{"compound": "TiPd₅Si", "space_group": "No. 123", "method": "DFT-PBEsol", "smallest principal value of the phonon-limited resistivity tensor at 300 K [uOhm cm]": 24.13, "ρ_max/ρ_min over crystal directions": 1.05, "ρph(77 K) from Ziman's resistivity formula [uOhm cm]": 3.42, "temperature coefficient of resistivity (TCR) due to electron-phonon scattering at 300 K [% per K]": 0.372, "electron momentum relaxation time at 300 K (Drude model) [fs]": 27.1, "DFT-PBEsol intraband plasma frequency [eV]": 2.69}